First-principles data

MnFeO<sub>3</sub> in P-1, #2; r2SCAN+U; net moment: 0.2 μB/atom
Ba<sub>2</sub>NiPdO<sub>5</sub> in Pmma, #51; r2SCAN+U; energy of formation: -1.8 eV/atom
LiCa<sub>2</sub>Mn<sub>2</sub>P<sub>3</sub> in Cmcm, #63; DFT (r2SCAN); volume: 19 Å³/atom
LaCo<sub>2</sub>F<sub>7</sub> in Pnma, #62; r2SCAN+U; theoretical band gap: 4.0 eV
Be7O4N2 in P63/mmc; r2SCAN+rVV10; bulk modulus: 223 GPa
Nd<sub>4</sub>Cu<sub>5</sub>O<sub>11</sub> in C2/m, #12; r2SCAN+U; density: 6.99 g/cm³; energy above competing phases: 36 meV/atom
Sc<sub>2</sub>Sn in P6<sub>3</sub>/mmc, #194; DFT (r2SCAN); volume: 23 Å³/atom
NbNi2As3 in P63/mmc; r2SCAN+rVV10; density: 7.88 g/cm³; energy above competing phases: 109 meV/atom; cohesive energy: 4.67 eV/atom; states at Fermi level: 0.29 per eV per atom